{"formula": "thermal atomic layer deposition of Ru on Ru(10-15) from Ru(chd)(CO)3 and N2H4, with the metal precursor dosed first", "case": "doses: 10 Pa for 2 s then 100 Pa for 10 s, with 5 s purges, chd: 1,3-cyclohexadiene", "xc": "a mean-field microkinetic model on optB88-vdW//rev-vdW-DF2 (worse than guessing on published processes)", "remark": "this model missed its lab check; every site acts as a step edge in the model; the precursor already loosens a ligand as it lands; the model has no sink for the precursor's carbon, so any that stays limits growth; unlimited, CVD-like growth from an endless supply of gas, with solid C favoured", "net Ru growth per cycle (200 °C) [atoms/nm²]": 1.2, "net Ru growth per cycle (300 °C) [atoms/nm²]": 2400, "net Ru growth per cycle (400 °C) [atoms/nm²]": 16000}
{"formula": "thermal ALD of RuSi on Ru/Si-terminated CsCl-type RuSi(110) from Ru(Me-amd)2(CO)2, then SiH3CH3", "case": "doses: 10 Pa for 2 s then 100 Pa for 10 s, with 5 s purges, Me-amd: N,N'-dimethylacetamidinate", "xc": "a mean-field microkinetic model on rev-vdW-DF2 (worse than guessing on published processes)", "remark": "this model missed its lab check; growth from the precursor alone may be false; the model has no sink for the precursor's carbon, so any that stays limits growth; saturation is unsure, as dense layers rebuild the surface; unlimited, CVD-like growth from an endless supply of gas, off the film's composition, with solid Si3N4 favoured", "net Ru growth per cycle (400 °C) [atoms/nm²]": 0.40, "net Si growth per cycle (400 °C) [atoms/nm²]": 0.60}